First-principles data

compound  space group  case  functional  remark  result
adatom of O on free-standing monolayer MoS2 (2H) under 2% biaxial compression  -  -  r2SCAN+rVV10 + spin-orbit coupling  such values missed their lab check  (0/-) CTL above the VBM 2.20 eV; (0/-) CTL below the CBM -0.28 eV; ε(0/-1) vs. vacuum -3.83 eV
a-SiO2 (4.1 OH/nm²)  -  reaction O-H* + Ru(dmbd)(CO)3 → O-Ru(CO)3(dmbd·H)* (Ru(dmbd)(CO)3 = tricarbonyl(2,3-dimethylbutadiene)ruthenium) at a full inhibitor layer of butylphosphonic acid (bound by BuPO3H2 + OH* → PC4H10O3* + H2O; 3.4 per nm²), supercell area 1.45 nm², p_gas = 10 Pa  transition-state theory on rev-vdW-DF2//r2SCAN+rVV10  not checked against measurements; from a constrained structure, not a true saddle; one patch of a glass that a learned potential made; the final products' energy is unknown; the slab has a lower form; with estimated vibrations  log10 of the site-normalized net reaction rate in s⁻¹ at 150 °C, with competing channels neglected -59.8; log10 of the site-normalized net reaction rate in s⁻¹ at 250 °C, with competing channels neglected -48.5; log10 of the site-normalized net reaction rate in s⁻¹ at 350 °C, with competing channels neglected -40.9
MoSi2  I4/mmm, No. 139  rhenium-for-silicon substitution (Re_Si)  PBEsol + defect scattering theory  not checked against measurements; only the initial slope, as a whole at.% may add far less; may not be converged with the cell's size; spin-orbit coupling would change it  direction-averaged residual resistivity per atomic percent in the dilute limit 90.4 μΩ cm per at.%
a-InGaZnO4 at a low density of 5.24 g/cm³  -  Zn atom (bonded to 5 O at 1.99 to 2.15 Å), non-defective cell, melt-quench realization 5  LAK on r2SCAN geometries  such values missed their lab check; a learned potential made the glass  ⁶⁷Zn NMR quadrupolar coupling parameter C_Q 13.6 MHz